{"compound": "Hf2TaMoC4 (hafnium tantalum molybdenum carbide)", "space_group": "P63/mmc", "system": "(10-10) slab", "method": "the study of adsorption in HSE06+D4 (starting from r2SCAN's structures)", "H adsorption energy (HSE06+D4) [eV]": -0.92, "N adsorption energy (HSE06+D4) [eV]": -1.20, "ΔE_H* − ΔE_N* at the HSE06-D4 level [eV]": 0.28}
{"compound": "ThTi2O6", "space_group": "C2/m", "method": "HSE06 hybrid DFT", "calculated electronic band gap [eV]": 4.72}